Simulation summary

With DFT-LDA, we obtain for cotunnite (lead dichloride) a 1/α at 30.4 nm (TDDFT) of 27.7 nm, a 1/α at 58.4 nm (TDDFT) of 9.2 nm, a TDDFT reflectance at 30.4 nm of 0.31 %, a TDDFT reflectance at 58.4 nm of 9.2 % and an attenuation length at λ = 30.4 nm normalized to its value at λ = 58.4 nm of 3.0.
With DFT-LDA, we obtain for hexagonal rhodium iridium phosphide (Rh4Ir3P4) (No. 187) a 1/α at 30.4 nm (TDDFT) of 14.8 nm, a 1/α at 58.4 nm (TDDFT) of 5.9 nm, a TDDFT reflectance at 30.4 nm of 1.79 % and a TDDFT reflectance at 58.4 nm of 27.0 %.
With DFT-LDA, we obtain for tetragonal cesium chromium chloride (Cs2CrCl6) (No. 139) a 1/α at 30.4 nm (TDDFT) of 146.2 nm, a 1/α at 58.4 nm (TDDFT) of 9.4 nm, a TDDFT reflectance at 30.4 nm of 0.38 %, a TDDFT reflectance at 58.4 nm of 13.0 % and an attenuation length at λ = 30.4 nm normalized to its value at λ = 58.4 nm of 15.6.
Calculations on cubic intermetallic WRe2Al (No. 225) with r2SCAN meta-GGA yield a 1/α at 30.4 nm (TDDFT) of 40.8 nm, a 1/α at 58.4 nm (TDDFT) of 6.8 nm, a TDDFT reflectance at 30.4 nm of 0.11 % and a TDDFT reflectance at 58.4 nm of 29.6 %.
Calculations on orthorhombic technetium rhodium boride (Tc4Rh3B4) (No. 69) with DFT-LDA yield a 1/α at 30.4 nm (TDDFT) of 12.5 nm, a 1/α at 58.4 nm (TDDFT) of 5.0 nm, a TDDFT reflectance at 30.4 nm of 1.24 % and a TDDFT reflectance at 58.4 nm of 28.5 %.
Calculations on cubic intermetallic Ir3PtBe4 (No. 229) with r2SCAN meta-GGA yield a 1/α at 30.4 nm (TDDFT) of 20.4 nm, a 1/α at 58.4 nm (TDDFT) of 5.5 nm, a TDDFT reflectance at 30.4 nm of 1.36 % and a TDDFT reflectance at 58.4 nm of 31.5 %.
With DFT-LDA, we obtain for tetragonal hafnium rhenium nitride (HfReN) (No. 129) a 1/α at 30.4 nm (TDDFT) of 8.3 nm, a 1/α at 58.4 nm (TDDFT) of 5.7 nm, a TDDFT reflectance at 30.4 nm of 2.34 % and a TDDFT reflectance at 58.4 nm of 25.3 %.
Calculations on AlSiS4 (C2/m) with DFT-LDA yield a 1/α at 30.4 nm (TDDFT) of 327.5 nm, a 1/α at 58.4 nm (TDDFT) of 19.2 nm, a TDDFT reflectance at 30.4 nm of 0.23 %, a TDDFT reflectance at 58.4 nm of 9.6 % and an attenuation length at λ = 30.4 nm normalized to its value at λ = 58.4 nm of 17.1.
Calculations on hexagonal HfPRh6Si3 (No. 187) with DFT-LDA yield a 1/α at 30.4 nm (TDDFT) of 12.9 nm, a 1/α at 58.4 nm (TDDFT) of 7.6 nm, a TDDFT reflectance at 30.4 nm of 1.61 % and a TDDFT reflectance at 58.4 nm of 21.3 %.
Calculations on monoclinic AlHS2 (No. 4) with DFT-LDA yield a 1/α at 30.4 nm (TDDFT) of 387.5 nm, a 1/α at 58.4 nm (TDDFT) of 24.2 nm, a TDDFT reflectance at 30.4 nm of 0.17 %, a TDDFT reflectance at 58.4 nm of 6.2 % and an attenuation length at λ = 30.4 nm normalized to its value at λ = 58.4 nm of 16.0.
With DFT-LDA, we obtain for tetragonal intermetallic V3Tc2 (No. 123) a 1/α at 30.4 nm (TDDFT) of 13.9 nm, a 1/α at 58.4 nm (TDDFT) of 5.8 nm, a TDDFT reflectance at 30.4 nm of 1.03 % and a TDDFT reflectance at 58.4 nm of 28.3 %.
With r2SCAN meta-GGA, we obtain for orthorhombic osmium aluminum silicide (Os2AlSi) (No. 51) a 1/α at 30.4 nm (TDDFT) of 26.6 nm, a 1/α at 58.4 nm (TDDFT) of 6.8 nm, a TDDFT reflectance at 30.4 nm of 1.21 % and a TDDFT reflectance at 58.4 nm of 35.7 %.